Simulation summary

Task: estimate the r2SCAN+rVV10 result for Nb(110) on C49-structured HfSi₂(101) (remark: this method failed its lab check).
Answer: interface separation energy 3.62 J/m^2, work of adhesion (capped at twice the metal surface energy) 3.62 J/m^2 and wetting angle 63 degrees

Q: What does r2SCAN+rVV10 with HSE06 band edges give for hexagonal GaN(112̄0) on top of cubic Ba₂MgWO₆(111)?
A: The barrier height for holes going from GaN to Ba₂MgWO₆ is 1.17 eV and the barrier height for electrons going from Ba₂MgWO₆ to GaN is 0.08 eV.

Task: estimate the r2SCAN+rVV10 with HSE06 band edges result for Sb(0001) on rutile-structured SnO₂(101).
Answer: Schottky barrier height for electrons -0.11 eV

Q: What does DFT-r2SCAN give for substitutional Bi on the Si site at the type-B CoSi₂/Si(111) interface (1.95×10¹⁴ per cm²) (remark: the contact is strongly strained; an idealized interface; this method failed its lab check)?
A: The energy change on moving the impurity from bulk silicon to the interface is -0.94 eV, the interfacial segregation energy relative to bulk CoSi₂ is -2.13 eV and the relative solute energy in bulk CoSi₂ (solute in bulk Si taken as zero) is 1.18 eV.

Q: What does r2SCAN with HSE06 band edges give for the Na/4H-SiC(0001) interface (remark: this method failed its lab check)?
A: The Schottky barrier height for electrons is 1.47 eV and the Schottky barrier height for holes is 1.67 eV.

Task: estimate the r2SCAN+rVV10 result for tetragonal NbPd₃(112) deposited on zinc-blende BN(110) (remark: this method failed a lab check: work of separation).
Answer: work of separation per unit area 1.89 J/m^2

Task: estimate the r2SCAN+rVV10 result for InSe monolayer/NiSi₂(111).
Answer: unrelaxed W_sep 0.295 J/m^2, interface distance d 3.133 Å, WF of the contact 4.713 eV and vacuum-level shift ΔE_vac upon sheet adsorption -0.132 eV

Q: What does r2SCAN+rVV10 give for monoclinic HgCdO₂(100) deposited on tetragonal MgSiAs₂(110)?
A: The work of separation per unit area is 1.31 J/m^2, the shortest interatomic distance across the interface is 1.61 Å and the potential step due to the interface dipole is -0.26 eV.

Q: What does r2SCAN with HSE06 band edges give for the Ni₂Si/Si(111) interface, with segregated Mo (remark: this method failed its lab check)?
A: The Schottky barrier height for electrons is 0.25 eV and the Schottky barrier height for holes is 0.87 eV.

Task: estimate the DFT-r2SCAN result for the NiGe/CdZnTe₂(110) interface.
Answer: interfacial energy per unit area (γ_int) 1.11 J/m^2

Q: What does r2SCAN with hybrid band edges give for amorphous Ti0.9Al0.1O1.19N0.51 on GaN (remark: a learned potential made the glass)?
A: The barrier height for holes going from GaN to Ti₀.₉Al₀.₁O₁.₁₉N₀.₅₁ is -0.18 eV.

Task: estimate the r2SCAN+rVV10 with HSE06 band edges result for cubic SrTiO₃(100) on top of half-Heusler TmNiSb(100) (remark: 4f levels left out).
Answer: barrier height for holes going from SrTiO₃ to TmNiSb -3.29 eV and barrier height for electrons going from TmNiSb to SrTiO₃ -0.33 eV